Simulation summary

Q: What does r2SCAN+rVV10 give for C₃H₃BrN₂O₃ (P2₁/m) ((001) in-plane biaxial strain of +0.5%)?
A: The electron band mass is 4.26 m_e.

Q: What does PBEsol give for B2 PdMn (Pm3̄m) ((001) in-plane biaxial strain of -1.2%) (remark: not the ground state)?
A: The magnetic moment per atom is 2.20 μ_B/atom.

Task: estimate the rev-vdW-DF2 result for ordered Ge₂ZnO₂Br₁.₅Cl₀.₅ (P1).
Answer: atomic volume 18.7 Å³ per atom

Task: estimate the PET-OMAD-S+D3(BJ) (machine-learned potential) result for InGa2TeSe2 (P3m1) (+2% biaxial strain in the (0001) plane).
Answer: atomic volume 26.7 Å³ per atom

Task: estimate the PBEsol result for Zn₄Cd₂SeTe₅ (P3m1).
Answer: lowest ω_opt(Γ) (< 0 if imaginary) 21.80 cm-1

Task: estimate the PBEsol result for CoMn₅Si₆ (Immm) (remark: not the ground state).
Answer: DOS within ~0.4 eV of EF 0.806 states/eV per atom, spin polarization near EF 8.62 % and maximum local spin moment 1.524 μ_B

Q: What does PET-OMAD-S (machine-learned potential) give for GaV₂B (P6₃/mmc) (remark: without LO-TO splitting)?
A: The highest optical phonon frequency at Γ is 774 cm-1.

Task: estimate the rSCAN result for Te3MoO12 (Pmmm) (on the lattice of W3MoO12).
Answer: calculated band gap 0.00 eV

Task: estimate the HSE06+D3(BJ) result for FeSCl7 (P1).
Answer: maximum local spin moment 3.998 μ_B

Task: estimate the r2SCAN+rVV10 result for AlCo₄Ti₅ (P4/mmm).
Answer: DOS within ~0.2 eV of EF 0.576 states/eV per atom, spin polarization near EF 64.99 % and maximum local spin moment 1.478 μ_B

Q: What does r2SCAN give for rock-salt ZrS (Fm3̄m)?
A: The ρ_calc is 5.740 g cm⁻³, the average nearest-neighbor distance is 2.613 angstrom, the unit cell dimension a is 5.225 angstrom and the average Zr-site bond length (6 nearest neighbors) is 2.613 angstrom.
In the lab, ZrS (Fm-3m) shows a = 5.25 Å (cF8).

Task: estimate the PBEsol result for Fe₇ZrHf (Cm).
Answer: atomic volume 13.1 Å³ per atom